DFT results

[LAK on r²SCAN geometries] amorphous mixed oxide of indium, gallium and zinc in the atomic proportions 2:1:1, 18 Zn atoms, defect-free, quenched sample 8 (remark: such values missed their lab check; a learned potential made the glass): mean absolute C_Q(⁶⁷Zn) (all sites) = 22.5 MHz, mean abs(C_Q) of ⁶⁷Zn (14 sites, Zn–O CN = 4) = 22.6 MHz, mean abs(C_Q) of ⁶⁷Zn (3 sites, Zn–O CN = 5) = 26.8 MHz
[r²SCAN with semicore states] amorphous mixed oxide of indium, gallium and zinc in the atomic proportions 3:1:1, 14 Zn atoms, defect-free, quenched sample 5 (remark: such values missed their lab check; a learned potential made the glass): mean absolute C_Q(⁶⁷Zn) (all sites) = 26.0 MHz, mean abs(C_Q) of ⁶⁷Zn (12 sites, Zn–O CN = 4) = 21.4 MHz